Simulation summary

Compound & Space group & Functional & Remark & Formation energy [eV per atom] \\
\hline
Ta$_{4}$CrRu$_{3}$N$_{4}$ & No. 107 & PET-OMat-S (machine-learned potential) & - & -0.65 \\
La$_{3}$Bi$_{2}$Te & No. 71 & r2SCAN & - & -1.52 \\
Sc$_{2}$VC$_{2}$ & No. 15 & HSE06 & - & -0.68 \\
Pd$_{3}$S & No. 63 & HSE06 & - & -0.40 \\
ordered MgSi$_{0.5}$Ge$_{0.5}$P$_{0.5}$Sb$_{1.5}$ & No. 1 & PBEsol+D3(BJ) & - & -0.03 \\
ordered Mg$_{0.8}$Hg$_{0.2}$S$_{0.4}$Se$_{0.6}$ & No. 160 & PBEsol & - & -1.08 \\
PtPd$_{2}$In$_{3}$ & No. 123 & r2SCAN+SOC & - & -0.52 \\
Ag2PtPd & P4/mmm & r2SCAN & - & -0.02 \\
ordered Ge$_{0.5}$Sn$_{0.5}$S$_{0.5}$Se$_{0.5}$ & No. 8 & LDA & doubtful: it includes the strain energy of another functional's geometry & -0.37 \\
pyrite-type MgSe2 & Pa-3 & r2SCAN+rVV10 & - & -1.00 \\
Mg$_{2}$Pt$_{4}$Pd$_{2}$B & No. 139 & LDA & doubtful: it includes the strain energy of another functional's geometry & -0.65 \\
ordered Ba$_{1.5}$Sr$_{0.5}$N$_{2}$Br & No. 1 & PET-OMat-S (machine-learned potential) & - & -1.17 \\
CaMgLaAg & No. 99 & HSE06 & - & -0.19 \\
Na2CdSnS4 & I-4 & r2SCAN+D3(BJ)-ATM & doubtful: it includes the strain energy of another functional's geometry & -1.01 \\
InAl$_{2}$P$_{2}$As & No. 8 & MS-B86bl & - & -0.49 \\
Sc$_{3}$CoAl$_{4}$ & No. 229 & r2SCAN & - & -0.26 \\